First-principles data

RPBE//r2SCAN+rVV10 gives an inhibitor layer of 3-hexyne (bound by hexyne + H* → C6H11*) on TiN(111) + 1 ML O (next-layer N sites) + 1/3 ML H (on O) (1.62 nm² periodic slab model) (remark: r2SCAN+rVV10 missed its lab check on layers' densities and losses) an incremental reaction energy per molecule from 0 to 0.6 molecules per nm² of -0.21 eV.